First-principles data

Within SevenNet-0 (machine-learned potential), tetragonal Ni4PdFe3Mn2 (P4mm) is found to have a bulk modulus of 134 GPa.